Simulation summary

tetranickel nitride (No. 221), (001) plane strained biaxially by +2.4% by SCAN → theoretical VBM–CBM gap 0.00 eV
Mg2OS (Pmmn), +1.6% biaxial strain in the (001) plane, other dimensions held by DD-PBE0 → theoretical VBM–CBM gap 4.66 eV
BiSbTe₂Br₂ (No. 6) by HSE06+D3 → theoretical VBM–CBM gap 1.54 eV
AuBiW2O8 (I-4) by DD-r2SCANH+SOC → theoretical VBM–CBM gap 2.62 eV
Al₂Ge₄O₁₁ (No. 2) by SCAN+rVV10 → theoretical VBM–CBM gap 2.35 eV
PbGe₅ (No. 186) by HSEsol → theoretical VBM–CBM gap 0.00 eV
BeZnS2 (Pmn21) by hybrid DFT (HSE06) → theoretical VBM–CBM gap 3.91 eV
Zn₅SSe₃Te (No. 160) by DFT-PBEsol → theoretical VBM–CBM gap 0.33 eV
Ga₂AlN₂P (No. 156) by HSEsol → theoretical VBM–CBM gap 0.00 eV
C40 chromium disilicide, ε_[112̄0] = +3%, uniaxial by GW (G0W0 from HSE06) → theoretical VBM–CBM gap 0.72 eV [expt.: unstrained CrSi2 (P6222): band gap 0.3 eV (300 K)]
Li₅Cu₃ (No. 123) by hybrid DFT (HSE06) → theoretical VBM–CBM gap 0.00 eV
CrCu₃Te₂Se₂ (No. 35) by hybrid DFT (HSE06) → theoretical VBM–CBM gap 0.00 eV